Computed values

- cubic Pt (Fm-3m), F trapped at a vacancy, fluorine with 12 Pt in its first coordination shell: PBEsol on rescaled r²SCAN geometries (remark: not checked against measurements; run without spin, though r2SCAN would give the crystal moments) ZPE-uncorrected E_bind(F_i–vacancy) with attraction taken as positive 3.07 eV, trapping energy of interstitial fluorine at the vacancy (positive if trapping is favourable, including r2SCAN zero-point energy) 3.10 eV
- AuAl2 (Fm-3m), F trapped at a vacancy of Al, F next to 1 Al: r2SCAN meta-GGA (remark: not checked against measurements) ZPE-uncorrected E_bind(F_i–vacancy) with attraction taken as positive 0.82 eV
- cubic CTa (Fm-3m), F trapped at a vacancy of C, F coordination: 6 Ta + 12 C: RPBE on rescaled r²SCAN geometries (remark: not checked against measurements) ZPE-uncorrected E_bind(F_i–vacancy) with attraction taken as positive 4.52 eV, trapping energy of interstitial fluorine at the vacancy (positive if trapping is favourable, including r2SCAN zero-point energy) 4.55 eV
- cubic AlIr (Pm-3m), F trapped at a vacancy of Ir, fluorine with 6 Al in its first coordination shell: r2SCAN meta-GGA (remark: not checked against measurements; the real crystal is probably full of vacancies, unlike this ideal one) ZPE-uncorrected E_bind(F_i–vacancy) with attraction taken as positive 3.47 eV, interstitial F–vacancy binding energy including zero-point energy (positive = attractive) 3.51 eV